Simulation summary

Q: What does PBEsol + Landauer transport give for Ti at the Σ27 (115)[1-10] symmetric tilt grain boundary in fcc Cu (substituting for Cu, 1.0 solute atoms per nm²) (remark: the same calculation in r2SCAN missed its lab check on pure metals' clean boundaries; may depend on the cell's size; may not be converged; the boundary changed form in its last relaxation)?
A: The RA_doped − RA_clean is 0.156 fΩ m², the Sharvin-corrected specific resistance is 0.278 fΩ m², the average electron reflection coefficient is 23.9 % and the ballistic Landauer conductance per unit area is 0.8613 ×10¹⁵ S/m².

Task: estimate the PBEsol + Landauer transport result for Cl at the Σ3 (111)[1-10] symmetric tilt grain boundary in bcc W (interstitial occupancy, solute areal density of 2.87×10¹⁴ cm⁻²) (remark: the same calculation in r2SCAN missed its lab check on pure metals' clean boundaries; the solute changed the boundary's structure; the functionals differ widely on the added resistance; may not be converged; the boundary changed form in its last relaxation).
Answer: RA_doped − RA_clean -0.21 fΩ m², Sharvin-corrected specific resistance 1.20 fΩ m², average electron reflection coefficient 52.8 % and ballistic Landauer conductance per unit area 0.4389 ×10¹⁵ S/m²

Task: estimate the LAK + Landauer transport result for Zn substituting for Al at the Σ3 (111)[1-10] symmetric tilt grain boundary in CsCl-type RuAl (GB solute coverage = 1.62 atoms nm⁻²) (remark: the same calculation in r2SCAN missed its lab check on pure metals' clean boundaries; may not be converged).
Answer: RA_doped − RA_clean -0.040 fΩ m², Sharvin-corrected specific resistance 1.48 fΩ m², average electron reflection coefficient 67.3 % and ballistic Landauer conductance per unit area 0.4535 ×10¹⁵ S/m²

Task: estimate the r2SCAN + Landauer transport result for Zn on the Si sublattice at the (131) twin in C54 TiSi₂ (areal solute density 2.74 atoms/nm², lattice parameters ordered a < b < c) (remark: this method missed its lab check on pure metals' clean boundaries; may not be converged).
Answer: RA_doped − RA_clean -0.19 fΩ m², Sharvin-corrected specific resistance 1.75 fΩ m², average electron reflection coefficient 52.2 % and ballistic Landauer conductance per unit area 0.2981 ×10¹⁵ S/m²

Task: estimate the r2SCAN + Landauer transport result for substitutional Sn (Si site) at the (011) twin boundary of NiSi in the MnP structure (GB solute coverage = 3.01 atoms nm⁻²) (remark: this method missed its lab check on pure metals' clean boundaries; may not be converged).
Answer: RA_doped − RA_clean 0.22 fΩ m², Sharvin-corrected specific resistance 2.06 fΩ m², average electron reflection coefficient 53.7 % and ballistic Landauer conductance per unit area 0.2605 ×10¹⁵ S/m²

Q: What does LAK + Landauer transport give for interstitial N at the 52.2° Σ75 asymmetric GB in bcc Mo with (3 -4 0)/(2 -11 10) planes (MLIP stability rank 104/147 (rank 1 most stable), solute coverage 0.67 atoms/nm²) (remark: the same calculation in r2SCAN missed its lab check on pure metals' clean boundaries)?
A: The RA_doped − RA_clean is 0.079 fΩ m², the Sharvin-corrected specific resistance is 1.08 fΩ m², the electron reflection coefficient R (mean), (3 -4 0) side incidence is 55.4 %, the electron reflection coefficient R (mean), (2 -11 10) side incidence is 54.7 % and the ballistic Landauer conductance per unit area is 0.5109 ×10¹⁵ S/m².

Task: estimate the PBEsol + Landauer transport result for Ni at the (221)[1-10] Σ9 STGB of fcc Rh (occupying Rh lattice sites, 2.31 solutes per nm²) (remark: the same calculation in r2SCAN missed its lab check on pure metals' clean boundaries; what a magnetic solute adds depends strongly on the functional; the functionals differ on the solute's moment; may not be converged; its magnetic state is unsure).
Answer: RA_doped − RA_clean 0.042 fΩ m², Sharvin-corrected specific resistance 0.449 fΩ m², average electron reflection coefficient 50.2 % and ballistic Landauer conductance per unit area 1.118 ×10¹⁵ S/m²

Task: estimate the LAK + Landauer transport result for Si segregated at the fcc Al Σ5 (210)[001] symmetric tilt GB (occupying Al lattice sites, 2.8 solutes per nm²) (remark: the same calculation in r2SCAN missed its lab check on pure metals' clean boundaries; may not be converged).
Answer: RA_doped − RA_clean -0.003 fΩ m², Sharvin-corrected specific resistance 0.447 fΩ m², average electron reflection coefficient 38.2 % and ballistic Landauer conductance per unit area 0.8552 ×10¹⁵ S/m²

Task: estimate the r2SCAN + Landauer transport result for Cu at the (221)[1-10] Σ9 STGB of fcc Ir (occupying Ir lattice sites, 2.25 solutes per nm²) (remark: this method missed its lab check on pure metals' clean boundaries; may not be converged).
Answer: RA_doped − RA_clean 0.033 fΩ m², Sharvin-corrected specific resistance 0.667 fΩ m², average electron reflection coefficient 56.7 % and ballistic Landauer conductance per unit area 0.8494 ×10¹⁵ S/m²

Q: What does LAK + Landauer transport give for tungsten substituting for Al at the Σ11 (113)[1-10] symmetric tilt grain boundary in L1₂ Al₃Sc (GB solute coverage = 1.81 atoms nm⁻²) (remark: the same calculation in r2SCAN missed its lab check on pure metals' clean boundaries; may not be converged)?
A: The RA_doped − RA_clean is -0.14 fΩ m², the Sharvin-corrected specific resistance is 1.64 fΩ m², the average electron reflection coefficient is 48.3 % and the ballistic Landauer conductance per unit area is 0.2950 ×10¹⁵ S/m².